Q: What does LDA give for a sheet of Bi4SSeTe4 in C2/m (2 layers)?
A: The ionization energy is 5.38 eV.

Task: estimate the PBE result for a titanium dopant on a tungsten site in WMn<sub>2</sub>Sn intermetallic in Fm-3m, #225 (25% Ti substitution).
Answer: lattice constant a 6.099 angstrom, ⟨d⟩ from the doped site to its 8 NNs 2.669 angstrom and ΔV<sub>atom</sub>/V<sub>atom</sub> 0.214 %

Q: What does rVV10 give for MgHg3Zn2O6 in P3m1?
A: The lattice constant a is 3.402 angstrom and the lattice constant c is 17.95 angstrom.

Q: What does PBEsol give for ZrTi2N3 in P-3m1?
A: The mean atomic volume is 10.1 Å³/atom.